First-principles data

Crystal & Symmetry & Case & Method & Near-Fermi-level density of states (DOS, window half-width ≈ 0.2 eV) [states/eV per atom] & Strain energy [meV per atom] & ⟨σ$_∥$⟩ (tension positive) [GPa] \\
\hline
IrGe & Pnma & -0.5% biaxial strain in the (001) plane & PBEsol & 0.560 & 0.872 & -1.427 \\